Simulation summary

| compound | symmetry | case | theory | remark | result |
|---|---|---|---|---|---|
| orthorhombic Sc2AlN3 | Immm, #71 | (001) in-plane biaxial strain of -1.5% | DFT-PBEsol | doubtful: the gap is so narrow that the bands may be inverted | orientationally averaged effective hole mass (harmonic average) 0.392 m₀ |
| monoclinic MgZnW2O8 | P2, #3 | (001) in-plane biaxial strain of +3% | DFT-PBE | - | orientationally averaged effective hole mass (harmonic average) 2.676 m₀; energy relative to the unstrained structure 11.22 meV per atom; direction-averaged in-plane stress σip (positive for tension) 4.931 GPa |
| hexagonal Na2Se | P63/mmc, #194 | at 0.5 GPa | WC | - | orientationally averaged effective hole mass (harmonic average) 0.364 m₀ |
| rhombohedral ZnSnO3 | R-3, #148 | in the ZnGeO3 lattice | DFT-PBE | - | orientationally averaged effective hole mass (harmonic average) 1.816 m₀ |
| spinel CdY2Se4 | - | +0.75% [110]/[001] shear strain | DFT-r2SCAN | - | orientationally averaged effective hole mass (harmonic average) 0.435 m₀; energy relative to the unstrained structure 0.130 meV per atom; stress in shear 0.192 GPa |
| AsSbSe2Te | P2/m | - | r²SCAN+D3(BJ) | doubtful: the gap is so narrow that the bands may be inverted | orientationally averaged effective hole mass (harmonic average) 0.205 m₀ |
| monoclinic Sc2InAlN4 | Cm, #8 | at 2.5 GPa | RPBE | - | orientationally averaged effective hole mass (harmonic average) 0.505 m₀ |
| LiNbO3-type ZnGeO3 | R3c | +2% biaxial strain in the (0001) plane | r²SCAN+D3(BJ) | - | orientationally averaged effective hole mass (harmonic average) 3.554 m₀ |